Compound	Space group	System	Theory	Volume [Å³ per atom]
MgAl2SiO6	P-3m1	(0001) in-plane biaxial strain of -3%	PBEsol+D3(BJ)	9